When HCN* on Ni/Si-terminated NiSi(111) is calculated with detailed balance with unit sticking on r2SCAN+rVV10//rev-vdW-DF2 (remark: the same calculation in rev-vdW-DF2 missed its lab check on binding energies), the desorption rate constant at 200 °C, log10(k/s⁻¹) is -7.6, the desorption rate constant at 300 °C, log10(k/s⁻¹) is -3.2 and the desorption rate constant at 400 °C, log10(k/s⁻¹) is -0.1.
We ran r2SCAN+rVV10 on the reaction Si-CH3 + H2 → Si-H + CH4 of one molecule with one Si-CH3 bond in Si₃₀C₁₀O₅₅H₃₀ model of organosilicate glass (SiCOH) with a methyl-to-silicon ratio of 1:3 (at one 1.83 Å bond picked for a low product, with the attacked Si bonded to 3 O and 1 C, and the leaving C to 3 H and 1 Si at angles of 110°, 111° and 112° to the bond, with the molecule beside it, before it reacts) (remark: the glass is a bond-switching model) and found that its internuclear distance r between the attacked silicon and the leaving carbon is 1.84 Å, its internuclear distance r between the target silicon and the molecule's hydrogen atom that attacks it is 2.90 Å, its H···H distance (attacking atom of the molecule to transferred atom) is 0.74 Å and its C(leaving)–H(transferred) distance is 2.76 Å.